DFT results

[DFT-PBEsol] HfAg3F7 (space group Cm, #8), chlorine substituting for fluorine (Cl_F) (site 2 of 5), 14.3% Cl doping: average distance from the dopant atom to the nearest neighboring atom = 2.362 Å, lattice volume change on a per-atom basis = 34.23 %
[DFT (r2SCAN)] TiZr2HfN4 (space group I-4m2, #119), neutral vacant nitrogen site (Va_N) (next to 2 Hf, 1 Ti and 3 Zr), 32-site supercell: avg. 1NN radial relaxation around the defect (+ outward, − inward) = 0.019 Å, largest host-atom relaxation distance = 0.072 Å
[hybrid DFT (HSE06)] PtMo(110) surface (space group Pmma, #51), t_film = 5.8 Å: calculated VBM–CBM gap = 0.00 eV
[r2SCAN+SOC] SrSc4Zn5 (space group P4/mmm), (110) surface, 9.6 Å film (remark: doubtful: it includes the strain energy of another functional's geometry): surface energy per unit area = 1.12 J/m2